Calculated properties

ωB97X-D3(BJ) run on gas-phase abstraction Ni(EtCp)2 + OH → Ni(cyclo[C(CH2CH2)CHCHCHCH])(EtCp) + H2O finished: Hirshfeld charge on the Ni in the first product = 0.19 e, O-H distance (new bond in the second product) = 0.96 Å, O-H Mayer bond order (new bond in the second product) = 1.00, Hirshfeld charge on the O in the second product = -0.33 e